free-standing (210) slab of antipolar orthorhombic (Pbca) Hf0.5Zr0.5O2 with 8 cation layers, cations ordered in alternating Hf and Zr planes, 3 H2O added to each face of the 73 Å² surface cell, Miller indices for a 10.0 × 5.2 × 5.1 Å cell | r²SCAN+rVV10 (remark: not checked against measurements; sensitive to the arrangement of H) | layer-averaged cation Bader charge (cation layer 1, numbered from the side with the higher vacuum level): 2.66 e | layer-averaged cation Bader charge (cation layer 2, numbered from the side with the higher vacuum level): 2.68 e | layer-averaged cation Bader charge (cation layer 3, numbered from the side with the higher vacuum level): 2.67 e | layer-averaged cation Bader charge (cation layer 4, numbered from the side with the higher vacuum level): 2.67 e | layer-averaged cation Bader charge (cation layer 5, numbered from the side with the higher vacuum level): 2.67 e | layer-averaged cation Bader charge (cation layer 6, numbered from the side with the higher vacuum level): 2.67 e